Simulation summary

formula & symmetry & system & functional & remark & calculated band gap [eV] & experiment \\
\hline
BaCo$_{2}$N$_{2}$ & - & (101) surface slab, ≈8-Å-thick layer, indices in the ordered crystal's lattice basis & HSE & - & 0.00 & - \\
Mg4AuZn3 & R-3m & (10-10) surface, 6.6 Å film & GGA-PBEsol & - & 0.00 & - \\
BiSbSTe2 & Cm & - & rSCAN & - & 0.72 & - \\
CaAu$_{2}$In & P6$_{3}$/mmc & (10-10) slab, t$_{film}$ = 8.1 Å & r2SCAN+SOC & - & 0.00 & - \\
Be$_{8}$Se$_{7}$O & P3m1 & - & HSE & - & 2.97 & - \\
ordered In$_{0.5}$Ga$_{0.5}$BAs$_{2}$ & P1 & (010) slab, t$_{film}$ = 7.4 Å & LDA & - & 0.52 & - \\
ordered Zn$_{0.2}$Cd$_{0.8}$Se$_{0.2}$S$_{0.8}$ & P1 & - & HSE & - & 2.14 & - \\
ordered InSbSe$_{1.5}$Te$_{1.5}$ & C2/m & free-standing 2D crystal, 2 ML & HSE06+D3(BJ) & - & 0.92 & - \\
ordered CrW$_{0.5}$Mo$_{0.5}$N$_{2}$ & P-6m2 & (11-20) slab, t$_{film}$ = 4.2 Å & HSEsol & - & 0.00 & - \\
VPd & P4/mmm & (110) surface, 5.6 Å film & HSE & - & 0.00 & - \\
BaAg$_{2}$GeS$_{4}$ & I222 & (001) slab, t$_{film}$ = 4.0 Å & HSE & - & 3.15 & bulk BaAg2GeS4 (tetragonal, I-42m): band gap = 2.12 eV \\
Pd$_{4}$Ag & Immm & (001) slab, t$_{film}$ = 20.8 Å & HISS & - & 0.00 & - \\
SrTlO$_{2}$Br & P2$_{1}$/m & (010) slab, t$_{film}$ = 8.7 Å & LAK & - & 2.62 & - \\
NiTeO$_{4}$ & Imma & (110) slab, t$_{film}$ = 6.4 Å & GGA-PBEsol & not the ground state & 0.25 & - \\
ScSbSe & P4/nmm & (110) slab, t$_{film}$ = 10.7 Å & SCAN+rVV10 & - & 0.00 & - \\
HfSnS4 & P21/m & sheet, 1 layer & HSE12 & - & 2.53 & - \\
BaCrS$_{2}$ & P4/nmm & - & HISS & doubtful & 1.46 & - \\
BaAu$_{2}$ & I4$_{1}$/amd & - & r2SCAN+SOC & - & 0.00 & - \\
V$_{2}$CS & R-3m & (11-20) slab, t$_{film}$ = 4.6 Å & LDA & - & 0.00 & - \\
CoNi$_{3}$Cu$_{2}$ & P4mm & (110) slab, t$_{film}$ = 7.0 Å & GGA-PBEsol & - & 0.00 & - \\
Fe$_{2}$Co$_{5}$Ni$_{4}$Pd & C2/m & - & HSE & - & 0.00 & - \\
Mg$_{3}$HfMn$_{2}$N$_{6}$ & C2/m & - & PBEsol+SOC & not the ground state; doubtful: the gap is so narrow that the bands may be crossed or inverted & 0.05 & - \\
LuNbO$_{4}$ (lutetium orthoniobate) & C2/m & (001) slab, t$_{film}$ = 20.2 Å & HISS+SOC & - & 5.26 & - \\
YAlSi & I4$_{1}$md & (110) slab, t$_{film}$ = 7.2 Å & r²SCAN & - & 0.00 & - \\